Calculated properties

Crystal  System  Functional  Remark  IR intensity per cell with the field normal to the surface [km/mol]
β-Si3N4(0001) with 6.0 NH2 and 6.0 NH per nm²  band of the antisymmetric N-H stretch of weakly hydrogen-bonded NH2 bonded to Si (2 modes per cell) at the reacting site before the step N-H* + SiH3(NiPr2) → N-SiH3* + HNiPr2, 1.5 nm² cell  r2SCAN+rVV10  not checked against measurements  7.4
fully OH-passivated Si(111) (one group on each first-layer atom)  band of the Si-O stretch of OH bonded to Si (mixed with the motion of the slab's own bonds; one mode per cell), supercell cross-section 1.2 nm²  DFT-PBEsol  not checked against measurements; an idealized termination  330
bare α-quartz SiO2(0001), closed by siloxane bridges  band of the C-H stretch of CH2 bonded to C and N (the lower in wavenumber of 2 such; 2 modes per cell) at the reacting site after the step Hf(NEtMe)4 → Hf(NEtMe)3* + NEtMe*, supercell cross-section 1.4 nm²  r2SCAN+rVV10  not checked against measurements; the product may have lower forms  13